First-principles data

An atomically thin sheet of ordered MoSe1.5S0.5 was studied in r2SCAN (remark: doubtful), where its ionization energy equals 5.85 eV.
Li2TaNbO6 (space group P4/m) (at 10 GPa) was studied in PBEsol, where its hole mass (harmonic mean over directions) equals 1.780 m_e.
TaNbO5 (space group Pm) (+1.2% biaxial strain in the (001) plane) was studied in PBEsol (remark: without LO-TO splitting), where its highest zone-center phonon equals 824 cm⁻¹.
Co2Cu (space group I4/mcm) was studied in EAM (force field) (remark: without LO-TO splitting), where its highest zone-center phonon equals 392 cm⁻¹.
Pb2HfZrO6 (space group P4mm) (+1.6% biaxial strain in the (110) plane, other dimensions held) was studied in HSE06@PBE, where its calculated band gap equals 3.23 eV.
In the lab, SiC (P63mc) shows a formation enthalpy of -65.2 kJ/mol (6H, 298 K). Within PET-OMAD-S (machine-learned potential), 6H-SiC (space group P63mc) (started as P63mc (form 1)) is found to have a formation energy of -0.27 eV per atom.
WMoSeTe3 (space group P3m1) (-2.25% biaxial strain in the (0001) plane) was studied in rev-vdW-DF2 (remark: doubtful), where its energy relative to the unstrained cell equals 13.56 meV/atom.
Within PBE+U, SbNi6PO12 (space group F-43m) is found to have a largest spin moment on one atom of 1.680 μB.
Within GW (G₀W₀@PBE), Cu2Al2S3Se (space group C2) is found to have a calculated smallest direct gap of 2.280 eV.
ZrSn3C4 (space group P-43m) (+1.5% uniaxial strain along [001]) was studied in r2SCAN, where its energy relative to the unstrained cell equals 1.432 meV/atom and its uniaxial stress, positive in tension equals 1.913 GPa.
InAl2GaO6 (space group R3) (+3% biaxial strain in the (0001) plane) was studied in PBE (remark: without LO-TO splitting), where its highest zone-center phonon equals 630 cm⁻¹.
Within PBEsol, FePtNi6 (space group Pmm2) is found to have a volume of 11.2 Å³ per atom.
Within PBE, Ni3Cu5 (space group P2/m) (+1.5% biaxial strain in the (010) plane) (remark: doubtful) is found to have a density of states within about 0.2 eV of the Fermi level of 0.857 states/eV per atom.
Al4TeSe2S (space group P3m1) was studied in GW (G₀W₀@PBE), where its calculated band gap equals 1.44 eV.
HfZrVN3 (space group P-3m1) (P-3m1 order with 0% unlike pairs) was studied in MS2, where its density of states within about 0.4 eV of the Fermi level equals 0.525 states/eV per atom.
Within PBEsol, MgSn2O5 (space group Cmcm) (+1% uniaxial strain along [010]) is found to have a lattice constant a of 3.929 Å, a lattice constant b of 10.46 Å, a lattice constant c of 10.20 Å, a density of 5.416 g/cm³, a mean distance to the nearest neighbour of 2.024 Å and a shortest distance from O to its first shell of neighbours of 1.985 Å.